Simulation summary

r²SCAN+SOC predicts that YRh2B2C (I4/mmm) has a computed band gap of 0.00 eV.

r2SCAN gives VZnGa (P63/mmc) (at 6 GPa) a magnetic moment of 0.48 μB/atom.